r²SCAN+rVV10 gives SrCuPuSe3 (strontium copper plutonium selenide) (Cmcm, no. 63) an electron m* (∥ c) of 2.6 m_e and an electron effective mass along the a axis of 9.9 m_e.
r²SCAN+rVV10 gives tungsten nitride trichloride (WNCl3) (P-1, no. 2) an electron effective mass along a direction 8° from [1−11] of 3.1 m_e, an electron effective mass along a direction 12° from [110] of 8.2 m_e and an electron effective mass along a direction 14° from [011] of 14 m_e.
r²SCAN+rVV10 gives RhTeI (C2/m, no. 12) an electron effective mass along the b axis of 0.32 m_e, an electron effective mass at 5° from c* of 0.34 m_e and a me* (5° from [100]) of 0.62 m_e.
r²SCAN predicts that PbZrSiO5 (C2/c) has an electron effective mass at 6° from c* of 0.80 m_e, a me* (6° from [100]) of 1.4 m_e and an electron effective mass along the b axis of 5.5 m_e.
r²SCAN+rVV10 gives LiCeTeSe (R3m, no. 160) an effective mass of conduction electrons within the a–b plane of 2.9 m_e and an electron m* (∥ c) of 2.3 m_e.
r²SCAN+rVV10 gives AgInGa2Br8 (silver indium gallium bromide) (P-3, no. 147) an effective mass of conduction electrons within the a–b plane of 0.42 m_e and an electron m* (∥ c) of 0.45 m_e.
r²SCAN+rVV10 gives BaDy2Te4 (barium dysprosium telluride) (Pnma, no. 62) an electron effective mass along the b axis of 0.23 m_e, an electron m* (∥ c) of 0.60 m_e and an electron effective mass along the a axis of 1.0 m_e.
r²SCAN+rVV10 gives C15H18O3 (C2, no. 5) an electron effective mass along the b axis of 1.9 m_e and an electron effective mass along the a axis of 3.4 m_e.